compound	space group	case	method	result
triclinic CoNiPt<sub>2</sub>	P-1	-	SevenNet-l3i5 (machine-learned potential)	bulk modulus B 233 GPa
trigonal GeBiTe<sub>3</sub>	P-31m	sheet, 2 monolayers	r2SCAN+D3(BJ)	mean distance to the closest neighbouring atom 2.667 angstrom; vertical height h between the lowest and highest atoms 11.34 angstrom; mean interlayer distance 7.312 angstrom